Ru(cyclo[CCHCHCHCH])Cp adsorbed on Ru(0001); rev-vdW-DF2; minimum Ru-Ru bond length between adsorbate and surface 2.57 Å; shortest C–Ru bond length between adsorbate and surface 2.07 Å; max. Ru-C bond length (adsorbate) 2.30 Å; maximum C-C bond length within the adsorbate 1.48 Å